## 1T-PtSe2-monolayer-supported Rh5 cluster, unreacted with the surface
r2SCAN+rVV10 results
remark: this method missed its lab check; rests on an intact structure that is metastable against reacting with the surface; the flat form isn't level
energy of the heaped or upright form less the flat-lying form: -0.84 eV

## 1T-HfS2-monolayer-supported Cu5 cluster, unreacted with the surface
r2SCAN+rVV10 results
remark: this method missed its lab check; the flat form isn't level
energy of the heaped or upright form less the flat-lying form: -0.20 eV